DFT results

Formula & Symmetry & Theory & Remark & E_mix (ref. Fe4Pd5 and Fe4Pt5, both I4/mmm) [meV atom⁻¹] \\
\hline
orthorhombic Fe4Pd2Pt3 & No. 42 & DFT-PBEsol & doubtful: the cell and its end members may not have kept one structure & -5.791 \\
tetragonal Fe4PdPt4 & No. 139 & HISS & doubtful: it includes the strain energy of another functional's geometry & 4.665 \\